{"formula": "C7H4F2Se", "sg": "P21/m", "xc": "rVV10", "hole mass (harmonic mean over directions) [m_e]": 5.713}
{"formula": "Sn₄PdNiFe₂Ta₄", "sg": "No. 82", "xc": "HSE06", "volume [Å³ per atom]": 17.9}
{"formula": "SrPbZr3O8", "sg": "Cm", "xc": "LDA", "remark": "doubtful: it includes the strain energy of another functional's geometry", "energy of formation [eV per atom]": -3.37}
{"formula": "Rb2MgZnF6", "sg": "Fm-3m", "case": "on the lattice of Rb2MgCdF6", "xc": "PBEsol", "computed band gap [eV]": 5.11}
{"formula": "MoNbB₂", "sg": "No. 38", "xc": "SevenNet-0 (machine-learned potential)", "bulk modulus [GPa]": 272}
{"formula": "stannite ZnAg₂SiSe₄", "sg": "No. 121", "case": "-1.5% (001) biaxial strain, out-of-plane dimension fixed", "xc": "PBEsol", "energy relative to the unstrained cell [meV/atom]": 4.657, "mean in-plane stress, positive in tension [GPa]": -2.008}
{"formula": "GaInNa₂S₄", "sg": "No. 38", "xc": "WC", "remark": "doubtful", "hole mass (harmonic mean over directions) [m_e]": 1.605}
{"formula": "GaVO4", "sg": "Cmcm", "xc": "MACE-MPA-0 (machine-learned potential)", "lowest optical phonon at the zone centre (negative if imaginary) [cm⁻¹]": 135.0}
{"formula": "TaNb", "sg": "No. 65", "xc": "MS2", "energy of formation [eV per atom]": 0.00}
{"formula": "Sn₂Pd₃Ni₃", "sg": "No. 11", "case": "[001]–[010] shear strain: +4.5%", "xc": "r2SCAN", "computed band gap [eV]": 0.00}
{"formula": "InMg", "sg": "No. 12", "xc": "r2SCAN", "energy of formation [eV per atom]": -0.10}
{"formula": "Ga₆Fe₆Mn", "sg": "No. 71", "xc": "r2SCAN", "volume [Å³ per atom]": 13.7}